Relaxed structures from a DFT study of H2 adsorbed on Rh(211) precovered with 2.2 (EtCp) per nm²

They can include metastable forms and reference structures, such as a clean host or a free molecule. Learned potentials proposed many of the starting structures, and made any amorphous part.

A slab (C28H38Rh120), relaxed in rev-vdW-DF2 with the first 60 atoms held:
186
Lattice="13.4753 0 0 -2.6951 13.2031 0 0 0 27.5" pbc="T T F"
Rh 6.738 0 6
Rh -0.27 1.32 6
Rh 6.199 2.641 6
Rh -0.808 3.961 6
Rh 5.66 5.281 6
Rh -1.347 6.601 6
Rh 5.121 7.922 6
Rh -1.887 9.242 6
Rh 4.582 10.562 6
Rh -2.426 11.883 6
Rh 2.156 0.44 6.778
Rh 8.624 1.76 6.778
Rh 1.617 3.081 6.778
Rh 8.085 4.401 6.778
Rh 1.078 5.721 6.778
Rh 7.546 7.042 6.778
Rh 0.539 8.362 6.778
Rh 7.007 9.682 6.778
Rh 0 11.002 6.778
Rh 6.468 12.323 6.778
Rh 11.05 0.88 7.556
Rh 4.043 2.2 7.556
Rh 10.511 3.521 7.556
Rh 3.504 4.841 7.556
Rh 9.972 6.161 7.556
Rh 2.965 7.482 7.556
Rh 9.433 8.802 7.556
Rh 2.426 10.122 7.556
Rh 8.894 11.443 7.556
Rh 1.887 12.763 7.556
Rh 0 0 8.334
Rh 6.468 1.32 8.334
Rh -0.539 2.641 8.334
Rh 5.929 3.961 8.334
Rh -1.078 5.281 8.334
Rh 5.39 6.601 8.334
Rh -1.617 7.922 8.334
Rh 4.851 9.242 8.334
Rh -2.156 10.562 8.334
Rh 4.312 11.883 8.334
Rh 8.894 0.44 9.112
Rh 1.887 1.76 9.112
Rh 8.355 3.081 9.112
Rh 1.347 4.401 9.112
Rh 7.816 5.721 9.112
Rh 0.808 7.042 9.112
Rh 7.277 8.362 9.112
Rh 0.27 9.682 9.112
Rh 6.738 11.002 9.112
Rh -0.269 12.323 9.112
Rh 4.312 0.88 9.89
Rh 10.78 2.2 9.89
Rh 3.773 3.521 9.89
Rh 10.241 4.841 9.89
Rh 3.234 6.161 9.89
Rh 9.702 7.482 9.89
Rh 2.695 8.802 9.89
Rh 9.163 10.122 9.89
Rh 2.156 11.443 9.89
Rh 8.624 12.763 9.89
Rh 13.192 1.318 10.655
Rh 6.183 2.643 10.661
Rh 12.651 3.955 10.662
Rh 5.643 5.277 10.664
Rh 12.116 6.597 10.653
Rh 5.1 7.917 10.668
Rh 11.571 9.24 10.658
Rh 4.564 10.559 10.659
Rh 11.034 11.881 10.662
Rh 4.024 13.199 10.662
Rh 2.141 0.444 11.414
Rh 8.604 1.757 11.392
Rh 1.6 3.066 11.42
Rh 8.064 4.422 11.422
Rh 1.063 5.708 11.399
Rh 7.528 7.031 11.431
Rh 0.523 8.36 11.397
Rh 6.987 9.677 11.422
Rh -0.015 11.004 11.397
Rh 6.458 12.305 11.404
Rh 11.056 0.88 12.19
Rh 4.042 2.202 12.191
Rh 10.505 3.543 12.194
Rh 3.505 4.846 12.226
Rh 9.968 6.163 12.181
Rh 2.965 7.48 12.204
Rh 9.428 8.814 12.216
Rh 2.427 10.121 12.219
Rh 8.895 11.44 12.189
Rh 1.888 12.768 12.219
Rh 6.461 1.323 13.026
Rh 12.935 2.639 13.027
Rh 5.923 3.954 13.029
Rh 12.381 5.284 13.04
Rh 5.387 6.591 13.02
Rh 11.853 7.923 13.023
Rh 4.847 9.251 13.025
Rh 11.313 10.559 13.03
Rh 4.328 11.892 13.012
Rh 10.777 13.196 13.025
Rh 8.86 0.461 13.667
Rh 8.33 3.05 13.664
Rh 1.309 4.422 13.678
Rh 0.75 7.034 13.678
Rh 7.256 8.36 13.673
Rh 0.236 9.66 13.695
Rh -0.302 12.293 13.678
Rh 1.826 1.714 13.817
Rh 6.68 10.995 13.824
Rh 7.769 5.698 13.897
Rh 10.748 2.192 14.393
Rh 9.729 7.466 14.433
Rh 2.128 11.424 14.447
Rh 4.25 0.861 14.47
Rh 3.676 3.503 14.458
Rh 10.187 4.784 14.507
Rh 3.205 6.182 14.498
Rh 2.649 8.774 14.486
Rh 9.097 10.133 14.489
Rh 8.55 12.787 14.453
C 1.967 1.641 15.975
C 7.715 5.029 15.982
C 7.762 6.461 16.025
C 6.806 11.08 15.974
H 2.653 11.548 16.043
H 6.808 4.433 16.118
H -1.615 11.284 16.077
H 1.745 11.338 16.085
H 0.948 1.341 16.244
C 2.426 3.019 16.207
H 6.898 7.111 16.157
C 7.326 12.44 16.224
C 3.128 0.78 16.298
C 4.047 7.02 16.333
C 3.687 8.444 16.342
C 7.93 10.166 16.296
H 5.78 10.833 16.27
H 1.718 3.819 16.42
C 9.06 4.511 16.355
H -0.017 6.127 16.359
C 9.13 6.887 16.357
H -0.702 8.536 16.42
H 9.367 0.078 16.457
H 11.183 2.57 16.526
C 3.824 3.003 16.545
C 9.911 5.659 16.535
H 5.061 6.648 16.462
H 4.413 9.242 16.493
C 4.27 1.606 16.59
H 8.64 2.422 16.558
C 9.104 10.943 16.607
C 8.717 12.357 16.562
H 0.317 12.952 16.634
C 2.862 6.275 16.664
C 2.279 8.52 16.664
H 7.754 9.156 16.667
C 1.771 7.194 16.808
H 6.372 1.793 16.896
H 9.312 7.761 16.989
H 1.74 9.408 16.984
H 5.764 0.159 17.124
C 9.169 3.213 17.122
H 4.37 3.799 17.058
H 2.844 5.273 17.08
H 10.862 5.641 17.069
H 10.525 9.432 17.14
C -1.911 11.325 17.14
H 9.292 13.143 17.054
C 0.372 6.795 17.155
C 5.53 1.216 17.315
C -0.589 7.96 17.354
C 10.311 10.483 17.38
H -2.075 12.38 17.405
C 10.585 2.757 17.452
H 11.891 7.596 17.645
H -1.072 10.954 17.748
H 10.574 1.825 18.035
H 11.138 3.516 18.027
H 8.605 3.346 18.068
H 0.413 6.167 18.067
H -0.239 8.642 18.145
H 10.054 10.515 18.459
C 5.431 1.464 18.829
H 5.242 2.525 19.05
H 4.611 0.878 19.27
H 6.367 1.176 19.331

A slab (C28H38Rh120), relaxed in rev-vdW-DF2 with the first 60 atoms held:
186
Lattice="13.4753 0 0 -2.6951 13.2031 0 0 0 27.5" pbc="T T F"
Rh 6.738 0 6
Rh -0.27 1.32 6
Rh 6.199 2.641 6
Rh -0.808 3.961 6
Rh 5.66 5.281 6
Rh -1.347 6.601 6
Rh 5.121 7.922 6
Rh -1.887 9.242 6
Rh 4.582 10.562 6
Rh -2.426 11.883 6
Rh 2.156 0.44 6.778
Rh 8.624 1.76 6.778
Rh 1.617 3.081 6.778
Rh 8.085 4.401 6.778
Rh 1.078 5.721 6.778
Rh 7.546 7.042 6.778
Rh 0.539 8.362 6.778
Rh 7.007 9.682 6.778
Rh 0 11.002 6.778
Rh 6.468 12.323 6.778
Rh 11.05 0.88 7.556
Rh 4.043 2.2 7.556
Rh 10.511 3.521 7.556
Rh 3.504 4.841 7.556
Rh 9.972 6.161 7.556
Rh 2.965 7.482 7.556
Rh 9.433 8.802 7.556
Rh 2.426 10.122 7.556
Rh 8.894 11.443 7.556
Rh 1.887 12.763 7.556
Rh 0 0 8.334
Rh 6.468 1.32 8.334
Rh -0.539 2.641 8.334
Rh 5.929 3.961 8.334
Rh -1.078 5.281 8.334
Rh 5.39 6.601 8.334
Rh -1.617 7.922 8.334
Rh 4.851 9.242 8.334
Rh -2.156 10.562 8.334
Rh 4.312 11.883 8.334
Rh 8.894 0.44 9.112
Rh 1.887 1.76 9.112
Rh 8.355 3.081 9.112
Rh 1.347 4.401 9.112
Rh 7.816 5.721 9.112
Rh 0.808 7.042 9.112
Rh 7.277 8.362 9.112
Rh 0.27 9.682 9.112
Rh 6.738 11.002 9.112
Rh -0.269 12.323 9.112
Rh 4.312 0.88 9.89
Rh 10.78 2.2 9.89
Rh 3.773 3.521 9.89
Rh 10.241 4.841 9.89
Rh 3.234 6.161 9.89
Rh 9.702 7.482 9.89
Rh 2.695 8.802 9.89
Rh 9.163 10.122 9.89
Rh 2.156 11.443 9.89
Rh 8.624 12.763 9.89
Rh 13.188 1.312 10.663
Rh 6.179 2.639 10.658
Rh 12.648 3.96 10.658
Rh 5.644 5.281 10.66
Rh 12.12 6.603 10.655
Rh 5.106 7.92 10.666
Rh 11.572 9.24 10.675
Rh 4.568 10.557 10.661
Rh 11.037 11.878 10.662
Rh 4.031 13.199 10.653
Rh 2.143 0.42 11.426
Rh 8.601 1.756 11.396
Rh 1.594 3.075 11.403
Rh 8.069 4.418 11.414
Rh 1.061 5.723 11.412
Rh 7.537 7.033 11.425
Rh 0.524 8.359 11.417
Rh 6.995 9.679 11.412
Rh -0.018 11.008 11.426
Rh 6.453 12.306 11.407
Rh 11.052 0.868 12.2
Rh 4.037 2.195 12.215
Rh 10.505 3.533 12.202
Rh 3.504 4.849 12.221
Rh 9.978 6.168 12.187
Rh 2.967 7.477 12.194
Rh 9.434 8.807 12.234
Rh 2.427 10.122 12.213
Rh 8.898 11.442 12.199
Rh 1.883 12.769 12.181
Rh 6.457 1.312 13.025
Rh 12.925 2.641 13.03
Rh 5.941 3.962 12.991
Rh 12.383 5.287 13.025
Rh 5.388 6.599 13.023
Rh 11.854 7.916 13.029
Rh 4.84 9.24 13.033
Rh 11.303 10.569 13.034
Rh 4.302 11.886 13.021
Rh 10.769 13.195 13.025
Rh 8.852 0.461 13.671
Rh 1.843 1.776 13.675
Rh 8.332 3.047 13.666
Rh 1.313 4.378 13.678
Rh 7.244 8.355 13.663
Rh 0.235 9.679 13.661
Rh 0.753 7 13.794
Rh 6.662 11.004 13.787
Rh 7.768 5.695 13.871
Rh -0.326 12.321 13.894
Rh 10.739 2.19 14.405
Rh 3.772 3.523 14.45
Rh 2.144 11.442 14.431
Rh 4.266 0.897 14.466
Rh 10.205 4.797 14.482
Rh 3.177 6.149 14.486
Rh 9.688 7.469 14.461
Rh 2.609 8.783 14.468
Rh 9.063 10.122 14.502
Rh 8.525 12.768 14.494
C 7.742 4.893 15.947
C 0.867 6.937 15.935
C 6.661 11.083 15.922
H 4.43 3.529 16.002
H 6.917 4.183 16.034
C 7.604 6.318 15.976
C -0.166 11.642 16.017
C -0.584 13.01 15.988
H 1.082 0.151 16.08
H 3.51 3.604 16.117
H 6.656 6.842 16.091
H -0.155 6.638 16.171
C 1.335 8.308 16.198
C 7.718 10.098 16.23
H -0.844 10.798 16.157
H 5.613 10.871 16.167
C 7.253 12.404 16.229
C 3.272 0.647 16.33
C 9.134 4.565 16.316
C 2.002 6.055 16.28
C 8.906 6.907 16.345
C 1.279 11.606 16.337
H 12.017 1.813 16.397
H 0.639 9.11 16.432
H 9.329 0.065 16.481
H 7.473 9.076 16.51
C 1.72 12.99 16.519
H 1.85 5.023 16.604
C 9.833 5.801 16.578
C 3.142 6.861 16.627
C 2.721 8.266 16.571
C 8.918 10.797 16.593
C 8.625 12.242 16.632
H 3.154 1.616 16.816
H 9.395 3.615 16.791
H 11.608 7.932 16.801
H 3.806 12.733 16.918
H 5.944 1.199 17.029
H 11.895 5.356 16.991
H 8.966 7.812 16.953
H 1.71 10.81 16.951
H 4.768 5.522 17.108
H 3.268 9.054 17.094
H 9.761 10.366 17.138
C 5.666 0.159 17.269
C 11.776 1.446 17.419
C 11.062 5.92 17.446
H 5.082 7.232 17.421
H 10.47 12.985 17.415
C 4.309 6.448 17.482
C 9.391 13.161 17.549
H 10.713 1.655 17.616
C 11.482 7.361 17.738
H 12.371 2.04 18.129
H -1.044 7.39 18.292
H 10.725 7.88 18.345
H 10.848 5.404 18.402
H 9.171 12.84 18.587
C 5.489 -0.001 18.787
C 3.891 6.262 18.95
H 3.149 5.455 19.045
H 2.544 12.163 19.05
H 4.678 0.643 19.16
H 6.413 0.271 19.32
H 3.438 7.181 19.351
H 4.759 6.006 19.575

A slab (C28H38Rh120), relaxed in rev-vdW-DF2 with the first 60 atoms held:
186
Lattice="13.4753 0 0 -2.6951 13.2031 0 0 0 27.5" pbc="T T F"
Rh 6.738 0 6
Rh -0.27 1.32 6
Rh 6.199 2.641 6
Rh -0.808 3.961 6
Rh 5.66 5.281 6
Rh -1.347 6.601 6
Rh 5.121 7.922 6
Rh -1.887 9.242 6
Rh 4.582 10.562 6
Rh -2.426 11.883 6
Rh 2.156 0.44 6.778
Rh 8.624 1.76 6.778
Rh 1.617 3.081 6.778
Rh 8.085 4.401 6.778
Rh 1.078 5.721 6.778
Rh 7.546 7.042 6.778
Rh 0.539 8.362 6.778
Rh 7.007 9.682 6.778
Rh 0 11.002 6.778
Rh 6.468 12.323 6.778
Rh 11.05 0.88 7.556
Rh 4.043 2.2 7.556
Rh 10.511 3.521 7.556
Rh 3.504 4.841 7.556
Rh 9.972 6.161 7.556
Rh 2.965 7.482 7.556
Rh 9.433 8.802 7.556
Rh 2.426 10.122 7.556
Rh 8.894 11.443 7.556
Rh 1.887 12.763 7.556
Rh 0 0 8.334
Rh 6.468 1.32 8.334
Rh -0.539 2.641 8.334
Rh 5.929 3.961 8.334
Rh -1.078 5.281 8.334
Rh 5.39 6.601 8.334
Rh -1.617 7.922 8.334
Rh 4.851 9.242 8.334
Rh -2.156 10.562 8.334
Rh 4.312 11.883 8.334
Rh 8.894 0.44 9.112
Rh 1.887 1.76 9.112
Rh 8.355 3.081 9.112
Rh 1.347 4.401 9.112
Rh 7.816 5.721 9.112
Rh 0.808 7.042 9.112
Rh 7.277 8.362 9.112
Rh 0.27 9.682 9.112
Rh 6.738 11.002 9.112
Rh -0.269 12.323 9.112
Rh 4.312 0.88 9.89
Rh 10.78 2.2 9.89
Rh 3.773 3.521 9.89
Rh 10.241 4.841 9.89
Rh 3.234 6.161 9.89
Rh 9.702 7.482 9.89
Rh 2.695 8.802 9.89
Rh 9.163 10.122 9.89
Rh 2.156 11.443 9.89
Rh 8.624 12.763 9.89
Rh 6.72 0.003 10.664
Rh 13.191 1.318 10.658
Rh 6.186 2.638 10.662
Rh 12.656 3.956 10.657
Rh 5.643 5.277 10.668
Rh 12.111 6.604 10.664
Rh 5.106 7.918 10.659
Rh 11.577 9.24 10.661
Rh 4.572 10.556 10.656
Rh 11.033 11.879 10.666
Rh 2.135 0.436 11.42
Rh 8.605 1.779 11.422
Rh 1.603 3.064 11.409
Rh 8.07 4.391 11.425
Rh 1.053 5.718 11.399
Rh 7.525 7.036 11.422
Rh 0.522 8.382 11.421
Rh 6.994 9.663 11.41
Rh -0.014 10.995 11.423
Rh 6.444 12.317 11.397
Rh 11.047 0.887 12.192
Rh 4.043 2.199 12.193
Rh 10.509 3.521 12.182
Rh 3.508 4.832 12.199
Rh 9.969 6.17 12.213
Rh 2.962 7.495 12.2
Rh 9.435 8.798 12.192
Rh 2.425 10.126 12.183
Rh 8.899 11.429 12.198
Rh 1.883 12.775 12.218
Rh 13.467 0.006 13.031
Rh 6.458 1.323 13.027
Rh 12.922 2.648 13.031
Rh 5.921 3.95 13.03
Rh 12.384 5.282 13.025
Rh 5.386 6.606 13.033
Rh 11.851 7.926 13.025
Rh 4.841 9.248 13.032
Rh 11.314 10.553 13.026
Rh 4.302 11.88 13.018
Rh 8.867 0.402 13.667
Rh 1.308 4.421 13.674
Rh 7.79 5.711 13.668
Rh 0.782 7.011 13.669
Rh 6.702 11.016 13.675
Rh -0.3 12.318 13.666
Rh 1.811 1.763 13.809
Rh 7.208 8.362 13.819
Rh 8.302 3.057 13.894
Rh 0.222 9.666 13.882
Rh 10.255 4.816 14.436
Rh 3.189 6.156 14.405
Rh 2.167 11.435 14.435
Rh 8.58 12.75 14.4
Rh 4.225 0.882 14.488
Rh 10.725 2.145 14.48
Rh 3.684 3.528 14.479
Rh 9.627 7.474 14.481
Rh 2.647 8.76 14.486
Rh 9.088 10.123 14.479
C 1.881 1.846 15.954
C 8.246 2.333 15.976
C 8.295 3.764 16.033
C 7.311 8.434 15.967
C 0.172 8.969 15.971
C 0.162 10.4 16.008
H 7.341 1.733 16.089
H -0.71 8.338 16.082
H 4.897 10.888 16.091
H -0.737 11.007 16.12
C 2.948 0.866 16.249
H 0.841 1.632 16.224
C 2.473 3.17 16.249
H 7.422 4.402 16.166
H 6.269 8.231 16.245
C 9.595 1.832 16.305
C 8.369 7.44 16.252
C 1.539 8.524 16.315
C 7.924 9.75 16.264
H 10.001 12.346 16.33
C 9.67 4.188 16.36
H 4.427 5.817 16.355
C 1.512 10.88 16.353
C 10.462 2.956 16.543
H 1.857 4.034 16.51
H 7.325 10.619 16.539
C 4.153 1.574 16.576
C 3.858 3.017 16.611
H -0.631 5.944 16.572
H 8.135 6.42 16.552
C 9.585 8.131 16.574
C 9.307 9.576 16.614
C 2.352 9.69 16.553
H 0.023 13.051 16.555
H 9.764 0.831 16.707
H 1.736 7.545 16.758
H 12.487 3.579 16.87
H 9.854 5.066 16.991
H 1.655 11.767 16.979
H 5.01 1.149 17.107
H 10.441 7.692 17.093
C 4.528 10.899 17.131
H 12.168 1.879 17.226
H 5.743 3.82 17.202
H 4.151 8.763 17.241
C 11.75 2.895 17.32
H -0.542 6.067 17.313
H 11.204 10.307 17.257
H 4.006 11.857 17.279
C 4.303 5.428 17.392
C 3.603 9.709 17.39
C 9.834 11.983 17.367
C 4.679 3.952 17.461
C 10.14 10.492 17.473
H 8.79 12.204 17.641
H 3.259 5.598 17.7
H 5.387 10.877 17.818
H 4.949 6.034 18.047
H 10.485 12.569 18.035
H 4.588 3.608 18.511
H 3.29 9.719 18.454
H 9.996 10.171 18.525
C 11.557 3.24 18.805
H 11.185 4.268 18.93
H 10.833 2.56 19.277
H 12.51 3.157 19.349

A slab (C28H38Rh120), relaxed in rev-vdW-DF2 with the first 60 atoms held:
186
Lattice="13.4753 0 0 -2.6951 13.2031 0 0 0 27.5" pbc="T T F"
Rh 6.738 0 6
Rh -0.27 1.32 6
Rh 6.199 2.641 6
Rh -0.808 3.961 6
Rh 5.66 5.281 6
Rh -1.347 6.601 6
Rh 5.121 7.922 6
Rh -1.887 9.242 6
Rh 4.582 10.562 6
Rh -2.426 11.883 6
Rh 2.156 0.44 6.778
Rh 8.624 1.76 6.778
Rh 1.617 3.081 6.778
Rh 8.085 4.401 6.778
Rh 1.078 5.721 6.778
Rh 7.546 7.042 6.778
Rh 0.539 8.362 6.778
Rh 7.007 9.682 6.778
Rh 0 11.002 6.778
Rh 6.468 12.323 6.778
Rh 11.05 0.88 7.556
Rh 4.043 2.2 7.556
Rh 10.511 3.521 7.556
Rh 3.504 4.841 7.556
Rh 9.972 6.161 7.556
Rh 2.965 7.482 7.556
Rh 9.433 8.802 7.556
Rh 2.426 10.122 7.556
Rh 8.894 11.443 7.556
Rh 1.887 12.763 7.556
Rh 0 0 8.334
Rh 6.468 1.32 8.334
Rh -0.539 2.641 8.334
Rh 5.929 3.961 8.334
Rh -1.078 5.281 8.334
Rh 5.39 6.601 8.334
Rh -1.617 7.922 8.334
Rh 4.851 9.242 8.334
Rh -2.156 10.562 8.334
Rh 4.312 11.883 8.334
Rh 8.894 0.44 9.112
Rh 1.887 1.76 9.112
Rh 8.355 3.081 9.112
Rh 1.347 4.401 9.112
Rh 7.816 5.721 9.112
Rh 0.808 7.042 9.112
Rh 7.277 8.362 9.112
Rh 0.27 9.682 9.112
Rh 6.738 11.002 9.112
Rh -0.269 12.323 9.112
Rh 4.312 0.88 9.89
Rh 10.78 2.2 9.89
Rh 3.773 3.521 9.89
Rh 10.241 4.841 9.89
Rh 3.234 6.161 9.89
Rh 9.702 7.482 9.89
Rh 2.695 8.802 9.89
Rh 9.163 10.122 9.89
Rh 2.156 11.443 9.89
Rh 8.624 12.763 9.89
Rh 6.72 0.003 10.664
Rh 13.191 1.318 10.658
Rh 6.186 2.638 10.662
Rh 12.656 3.956 10.657
Rh 5.643 5.277 10.668
Rh 12.111 6.604 10.664
Rh 5.106 7.918 10.658
Rh 11.577 9.24 10.661
Rh 4.572 10.556 10.656
Rh 11.033 11.879 10.666
Rh 2.135 0.436 11.42
Rh 8.605 1.779 11.422
Rh 1.603 3.064 11.409
Rh 8.07 4.391 11.425
Rh 1.053 5.717 11.399
Rh 7.525 7.036 11.422
Rh 0.522 8.381 11.421
Rh 6.994 9.663 11.41
Rh -0.014 10.995 11.423
Rh 6.444 12.317 11.397
Rh 11.048 0.887 12.192
Rh 4.043 2.199 12.193
Rh 10.509 3.521 12.182
Rh 3.508 4.832 12.199
Rh 9.969 6.171 12.213
Rh 2.962 7.494 12.2
Rh 9.435 8.798 12.193
Rh 2.426 10.126 12.183
Rh 8.899 11.429 12.198
Rh 1.883 12.774 12.218
Rh 13.468 0.006 13.031
Rh 6.458 1.322 13.027
Rh 12.922 2.648 13.031
Rh 5.922 3.95 13.029
Rh 12.384 5.282 13.025
Rh 5.386 6.606 13.033
Rh 11.852 7.926 13.025
Rh 4.842 9.248 13.032
Rh 11.314 10.553 13.026
Rh 4.302 11.88 13.018
Rh 8.867 0.402 13.666
Rh 1.309 4.421 13.674
Rh 7.79 5.711 13.668
Rh 0.783 7.01 13.669
Rh 6.702 11.016 13.674
Rh -0.3 12.317 13.666
Rh 1.811 1.764 13.809
Rh 7.209 8.361 13.818
Rh 8.302 3.058 13.893
Rh 0.222 9.665 13.883
Rh 10.256 4.816 14.436
Rh 3.189 6.155 14.404
Rh 2.166 11.434 14.436
Rh 8.58 12.75 14.4
Rh 4.225 0.881 14.487
Rh 10.724 2.145 14.48
Rh 3.685 3.528 14.479
Rh 9.628 7.475 14.481
Rh 2.649 8.759 14.485
Rh 9.087 10.124 14.479
C 1.882 1.849 15.955
C 8.242 2.337 15.975
C 8.297 3.768 16.032
C 7.311 8.429 15.966
C 0.177 8.961 15.973
C 0.161 10.392 16.009
H 7.335 1.74 16.087
H -0.702 8.326 16.084
H 4.894 10.903 16.088
H -0.741 10.995 16.122
C 2.944 0.864 16.247
H 0.84 1.641 16.224
H 7.425 4.41 16.165
H 6.27 8.223 16.244
C 9.59 1.832 16.303
C 2.482 3.171 16.252
H 4.476 5.8 16.343
C 8.373 7.441 16.254
C 1.547 8.523 16.316
C 7.918 9.748 16.262
H 9.966 12.359 16.338
C 9.672 4.187 16.36
C 1.509 10.879 16.352
C 10.46 2.952 16.544
H 1.871 4.037 16.517
H 7.315 10.615 16.534
H 0.013 13.048 16.549
C 4.153 1.563 16.576
C 3.866 3.009 16.612
H -0.556 5.924 16.576
H 8.143 6.42 16.556
C 9.586 8.137 16.575
C 9.302 9.582 16.614
C 2.355 9.693 16.553
H 9.754 0.829 16.705
H 1.749 7.545 16.76
H 12.482 3.576 16.884
H 9.86 5.064 16.992
H 1.648 11.766 16.979
H 5.006 1.133 17.107
H 10.444 7.702 17.093
C 4.525 10.911 17.128
H 12.166 1.872 17.222
H 5.758 3.788 17.208
H 4.159 8.774 17.237
C 11.745 2.885 17.324
H -0.482 6.042 17.32
H 11.193 10.329 17.255
H 3.999 11.867 17.277
C 4.342 5.419 17.381
C 3.607 9.717 17.387
C 9.805 11.99 17.375
C 4.696 3.937 17.46
C 10.127 10.502 17.474
H 3.3 5.605 17.683
H 8.759 12.199 17.653
H 5.386 10.893 17.814
H 4.993 6.018 18.036
H 10.452 12.581 18.042
H 4.594 3.6 18.512
H 3.296 9.724 18.452
H 9.989 10.176 18.526
C 11.547 3.215 18.811
H 11.172 4.241 18.945
H 10.822 2.529 19.274
H 12.498 3.129 19.358

A slab (C28H38Rh120), relaxed in rev-vdW-DF2 with the first 60 atoms held:
186
Lattice="13.4753 0 0 -2.6951 13.2031 0 0 0 27.5" pbc="T T F"
Rh 6.738 0 6
Rh -0.27 1.32 6
Rh 6.199 2.641 6
Rh -0.808 3.961 6
Rh 5.66 5.281 6
Rh -1.348 6.602 6
Rh 5.121 7.922 6
Rh -1.886 9.242 6
Rh 4.582 10.562 6
Rh -2.426 11.883 6
Rh 2.156 0.44 6.778
Rh 8.624 1.76 6.778
Rh 1.617 3.081 6.778
Rh 8.085 4.401 6.778
Rh 1.078 5.721 6.778
Rh 7.546 7.042 6.778
Rh 0.539 8.362 6.778
Rh 7.007 9.682 6.778
Rh 0 11.002 6.778
Rh 6.468 12.323 6.778
Rh 11.05 0.88 7.556
Rh 4.043 2.2 7.556
Rh 10.511 3.521 7.556
Rh 3.504 4.841 7.556
Rh 9.972 6.161 7.556
Rh 2.965 7.482 7.556
Rh 9.433 8.802 7.556
Rh 2.426 10.122 7.556
Rh 8.894 11.443 7.556
Rh 1.886 12.763 7.556
Rh 0 0 8.334
Rh 6.468 1.32 8.334
Rh -0.539 2.641 8.334
Rh 5.929 3.961 8.334
Rh -1.078 5.281 8.334
Rh 5.39 6.602 8.334
Rh -1.617 7.922 8.334
Rh 4.851 9.242 8.334
Rh -2.156 10.562 8.334
Rh 4.312 11.883 8.334
Rh 8.894 0.44 9.112
Rh 1.886 1.76 9.112
Rh 8.355 3.081 9.112
Rh 1.348 4.401 9.112
Rh 7.816 5.721 9.112
Rh 0.808 7.042 9.112
Rh 7.277 8.362 9.112
Rh 0.27 9.682 9.112
Rh 6.738 11.002 9.112
Rh -0.27 12.323 9.112
Rh 4.312 0.88 9.89
Rh 10.78 2.2 9.89
Rh 3.773 3.521 9.89
Rh 10.241 4.841 9.89
Rh 3.234 6.161 9.89
Rh 9.702 7.482 9.89
Rh 2.695 8.802 9.89
Rh 9.163 10.122 9.89
Rh 2.156 11.443 9.89
Rh 8.624 12.763 9.89
Rh 6.72 0.003 10.664
Rh 13.191 1.318 10.657
Rh 6.186 2.638 10.662
Rh 12.656 3.956 10.656
Rh 5.643 5.277 10.668
Rh 12.111 6.604 10.664
Rh 5.106 7.918 10.659
Rh 11.577 9.24 10.661
Rh 4.572 10.557 10.656
Rh 11.033 11.879 10.666
Rh 2.135 0.436 11.421
Rh 8.606 1.779 11.422
Rh 1.603 3.064 11.409
Rh 8.07 4.391 11.426
Rh 1.054 5.718 11.399
Rh 7.525 7.036 11.422
Rh 0.522 8.382 11.421
Rh 6.994 9.663 11.41
Rh -0.014 10.995 11.422
Rh 6.444 12.318 11.397
Rh 11.048 0.887 12.193
Rh 4.043 2.199 12.193
Rh 10.509 3.521 12.182
Rh 3.508 4.832 12.199
Rh 9.969 6.171 12.212
Rh 2.962 7.494 12.2
Rh 9.435 8.798 12.192
Rh 2.426 10.126 12.183
Rh 8.899 11.429 12.198
Rh 1.884 12.775 12.218
Rh 13.468 0.006 13.031
Rh 6.459 1.323 13.027
Rh 12.923 2.649 13.03
Rh 5.922 3.95 13.03
Rh 12.385 5.282 13.024
Rh 5.386 6.606 13.033
Rh 11.851 7.926 13.025
Rh 4.841 9.248 13.032
Rh 11.314 10.553 13.026
Rh 4.302 11.88 13.018
Rh 8.868 0.403 13.667
Rh 1.309 4.421 13.674
Rh 7.79 5.711 13.668
Rh 0.782 7.011 13.669
Rh 6.703 11.017 13.675
Rh -0.3 12.318 13.666
Rh 1.812 1.764 13.81
Rh 7.208 8.363 13.819
Rh 8.303 3.057 13.896
Rh 0.222 9.665 13.881
Rh 10.255 4.818 14.434
Rh 3.189 6.156 14.405
Rh 2.168 11.434 14.435
Rh 8.58 12.75 14.4
Rh 4.226 0.882 14.487
Rh 10.727 2.146 14.479
Rh 3.685 3.528 14.479
Rh 9.626 7.474 14.48
Rh 2.647 8.759 14.486
Rh 9.09 10.124 14.479
C 1.884 1.846 15.955
C 8.257 2.334 15.981
C 8.297 3.765 16.033
C 7.312 8.439 15.968
C 0.17 8.969 15.97
C 0.165 10.401 16.008
H 7.356 1.728 16.096
H -0.714 8.341 16.081
H 4.91 10.854 16.089
H -0.733 11.011 16.12
C 2.95 0.865 16.249
H 0.843 1.634 16.225
H 7.419 4.398 16.167
H 6.27 8.242 16.247
C 9.61 1.843 16.31
C 2.478 3.17 16.251
H 4.455 5.809 16.349
C 8.365 7.44 16.251
C 1.536 8.521 16.314
C 7.932 9.752 16.267
H 10.044 12.332 16.322
C 9.668 4.199 16.358
C 1.516 10.877 16.353
C 10.47 2.974 16.543
H 1.864 4.034 16.514
H 8.126 6.42 16.548
H 7.339 10.623 16.544
C 4.156 1.57 16.576
C 3.863 3.014 16.612
H -0.615 5.95 16.56
C 9.585 8.124 16.574
C 9.316 9.571 16.615
C 2.352 9.684 16.554
H 0.024 13.049 16.555
H 9.786 0.844 16.717
H 12.506 3.584 16.824
H 1.73 7.54 16.754
H 9.847 5.079 16.987
H 1.661 11.763 16.981
H 5.012 1.143 17.106
H 10.439 7.679 17.092
C 4.537 10.877 17.127
H 12.171 1.903 17.247
H 5.751 3.804 17.209
C 11.765 2.926 17.308
H -0.525 6.074 17.302
H 4.141 8.745 17.251
H 11.218 10.281 17.261
H 4.023 11.841 17.266
C 4.324 5.425 17.386
C 3.602 9.697 17.392
C 9.868 11.975 17.359
C 4.688 3.946 17.462
C 10.155 10.481 17.473
H 8.826 12.209 17.628
H 3.28 5.604 17.688
H 5.395 10.852 17.817
H 4.971 6.027 18.043
H 10.523 12.555 18.028
H 4.588 3.606 18.513
H 3.288 9.717 18.456
H 10.004 10.166 18.525
C 11.598 3.33 18.78
H 11.245 4.369 18.87
H 10.868 2.682 19.288
H 12.556 3.253 19.315
